First-principles data

At the DFT (r2SCAN) level, the neutral Al self-interstitial in InGa₅AlSb₇ (space group Cm, monoclinic) (42-atom host supercell) shows a theoretical widest gap near the Fermi level of 0.410 eV and a theoretical gap between filled and empty levels of 0.000 eV. At the DFT (r2SCAN) level, a (010)-oriented surface of MgLa₂IrO₆ (space group P2₁/c, monoclinic) (t_film = 11.2 Å) shows an electron affinity of 4.26 eV.